Compound  System  Method  Remark  Result
β-Si3N4(0001) covered with NH2 (6.0 nm⁻²) and NH (6.0 nm⁻²)  band of the C-C stretch of CH3 bonded to C (mixed with the rock of CH3 bonded to C; bend of CH bonded to two C and Ru; one mode per cell) at the reacting site after the step N-H* + Ru(EtCp)(dmpd) → N-Ru(EtCp)* + Hdmpd (dmpd = 2,4-dimethylpentadienyl), lateral cell size 1.5 nm²  r2SCAN+rVV10  such values missed their lab check in r2SCAN+rVV10; the product may have lower forms  harmonic wavenumber 985 cm-1; harmonic wavenumber with D in place of H 767 cm-1
diamond (C)  Cu substitutional, charge state 0, 3 unpaired spins  HSE06 (partly with r2SCAN force constants) + T-matrix  not checked against measurements; leaves out scattering by the defect's spin or reorientation; from a small supercell, whose images affect the defect strongly  lowest resonant phonon-scattering frequency (sharp or broad, from the scattering phase shifts) 7.1 THz
3C-SiC crystal (F-43m) with 3.0×10²¹ sulfur atoms per cubic centimeter incorporated on 6.25% of its silicon sites  r2SCAN cell size and shape kept as before doping, periodically spaced neutral dopants, local point group 3m  DFT (r2SCAN)  not checked against measurements; another form is close in energy, and other methods may prefer it  linear lattice strain per dopant density 0.64 Å³; computed change in the band gap from the dopants' lattice strain alone 0.004 eV
interstitial H in the near-interface region of the SiO2/GaN(1-100) system  2.1 Å into the amorphous SiO2 from interface 1, bonded to 1 O at charge +1, bonded to 1 Ga at charge -1, Fermi level at the VBM of GaN, against H2 molecules  HISS  one site in one model; its depth differs with its charge; not checked against measurements  formation energy (charge -1) 4.93 eV
reaction SiCl4* → SiCl3* + Cl* on Ru/Si-terminated CsCl-type RuSi(110) with 16.5 Ru per nm² preadsorbed  simulation cell of 0.97 nm² in the surface plane  optB88-vdW//rev-vdW-DF2  the same calculation in rev-vdW-DF2 missed its lab check on clean surfaces' barriers; the program warned about an electronic state; the saddle is mainly another motion than the bond's breaking; it binds differently on the clean surface; DFT didn't follow the whole path; the clean surface's value is doubtful; further bonds break past the saddle  energy of the transition state less that on the clean surface, both relative to the gas -0.87 eV
a-In–Ga–Zn–O with cation ratio In:Ga:Zn = 3:1:1  Zn atom (bonded to 3 O at 1.89 to 1.96 Å), defect-free quenched configuration #8  HSE06 on r2SCAN geometries  such values missed their lab check; a learned potential made the glass  quadrupole coupling C_Q of ⁶⁷Zn 49.1 MHz
Nd-substituted wurtzite GaN (25% cation-site substitution)  σ = 0, Ga36Nd12N48 SQS (one configuration), lowest path found for P reversal of 48 f.u., no constraint on the path  DFT (LDA)  not checked against measurements; the saddle is unconfirmed  switching barrier 73.8 meV per formula unit
amorphous Ga-Zn-O with Ga:Zn = 5:1  Ga atom (neighbours O at 1.85, 1.88, 1.98 and 2.16 Å; H at 1.62 Å; nearest metal Ga at 2.83 Å; 1.62 Å from the defect) at an O vacancy holding one H (charge 0; as H on metal; the missing O was bonded to 3 Ga and 1 Zn; nearest metals Ga at 1.6 Å, Ga at 1.9 Å, Ga at 2.0 Å, Zn at 2.6 Å and Ga at 3.5 Å)  DFT (r2SCAN)  not checked against measurements; a learned potential made the glass; this method's Ga and In couplings were 30 to 70% too small in two measured radicals; the isotropic part lacks core polarization; this form is never the stable one in HSE06  isotropic ⁶⁹Ga hyperfine coupling 438 MHz; principal ⁶⁹Ga hyperfine value (smallest in size) 417 MHz; principal ⁶⁹Ga hyperfine value (middle in size) 418 MHz; principal ⁶⁹Ga hyperfine value (largest in size) 479 MHz